Simulation summary

Task: estimate the HSE06 (partly with r2SCAN force constants) + T-matrix and Boltzmann transport result for a Be-on-C substitution in 4H-silicon carbide (4H polytype, quasi-cubic (k) C site, charge +4, Be relaxed off the site, like an interstitial beside a vacancy, no free-carrier scattering, 1e20 defects/cm³) (remark: the same calculation in r2SCAN missed its lab check on dopants that give free carriers; the defect's scattering is probably a little low; from a small supercell, whose images affect the defect strongly).
Answer: mean phonon-defect scattering rate from the force-constant change alone (2 THz) 0.28 ns⁻¹, mean phonon-defect scattering rate from the force-constant change alone (3 THz) 2.0 ns⁻¹, mean phonon-defect scattering rate from the force-constant change alone (4 THz) 42 ns⁻¹, mean phonon-defect scattering rate from the force-constant change alone (6 THz) 210 ns⁻¹, mean phonon-defect scattering rate from the force-constant change alone (8 THz) 130 ns⁻¹ and mean phonon-defect scattering rate from the force-constant change alone (12 THz) 170 ns⁻¹

Q: What does PBEsol (partly with r2SCAN force constants) + T-matrix and Boltzmann transport give for interstitial Fe in carbon [Fd-3m, #227] (charge +1, 1 unpaired electron, no free-carrier scattering, 1e20 defects/cm³) (remark: the same calculation in r2SCAN missed its lab check on dopants that give free carriers; leaves out scattering by the defect's spin or reorientation; from a small supercell, whose images affect the defect strongly)?
A: The mean phonon-defect scattering rate from the force-constant change alone (4 THz) is 1.6 ns⁻¹, the mean phonon-defect scattering rate from the force-constant change alone (6 THz) is 11 ns⁻¹, the mean phonon-defect scattering rate from the force-constant change alone (8 THz) is 49 ns⁻¹, the mean phonon-defect scattering rate from the force-constant change alone (12 THz) is 250 ns⁻¹, the mean phonon-defect scattering rate from the force-constant change alone (16 THz) is 210 ns⁻¹ and the mean phonon-defect scattering rate from the force-constant change alone (24 THz) is 200 ns⁻¹.

Q: What does r2SCAN + T-matrix and Boltzmann transport give for As on Ga's site in α-Ga2O3 [R-3c] (neutral, 1e20 defects/cm³) (remark: this method missed its lab check)?
A: The mean phonon-defect scattering rate from the force-constant change alone (1.5 THz) is 2.0 ns⁻¹, the mean phonon-defect scattering rate from the force-constant change alone (2 THz) is 9.5 ns⁻¹, the mean phonon-defect scattering rate from the force-constant change alone (3 THz) is 130 ns⁻¹, the mean phonon-defect scattering rate from the force-constant change alone (4 THz) is 80 ns⁻¹, the mean phonon-defect scattering rate from the force-constant change alone (6 THz) is 38 ns⁻¹ and the mean phonon-defect scattering rate from the force-constant change alone (8 THz) is 57 ns⁻¹.